Calculated properties

| Compound | Theory | Remark | n-type barrier height [eV] | p-type barrier height [eV] |
|---|---|---|---|---|
| Pm3̄m CoAl (100)/P4/nmm BiOI (001) | r2SCAN+rVV10 with HSE06 band edges | this method failed a lab check: a barrier's change between two metals on one substrate | -0.442 | 2.45 |